First-principles data

| Compound | Case | Method | Remark | Infrared intensity (per cell, field normal to the surface) [km/mol] |
|---|---|---|---|---|
| Q³ α-cristobalite SiO2(101) surface (4.9 SiOH nm⁻²) | band of the O-H stretch of hydrogen-bonded OH bonded to Si (one mode per cell) at the reacting site after the step O-HfCl3* + MeOH → O-HfCl2(OMe)* + HCl (earlier: HfCl4 binds at O-H and loses Cl as HCl), computational cell 1.6 nm² in area | DFT-PBEsol | not checked against measurements; the product may have lower forms | 210 |